DFT results

According to r2SCAN, V7Rh intermetallic [Im-3m, #229] has a density of electronic states g(E) within roughly 0.2 eV on either side of the Fermi level of 1.204 states/eV per atom.
According to HSE06, CGe5Si2 [P3m1, #156] has a density of electronic states g(E) within roughly 0.2 eV on either side of the Fermi level of 0.057 states/eV per atom.
According to r2SCAN, In2AlNAs2 [Cm] has a density of electronic states g(E) within roughly 0.2 eV on either side of the Fermi level of 0.021 states/eV per atom.
At the r2SCAN+rVV10 level, NiAu2Zn [Pmmm] shows a density of electronic states g(E) within roughly 0.2 eV on either side of the Fermi level of 0.471 states/eV per atom and a mean Fermi speed of 6.309 10⁵ m/s.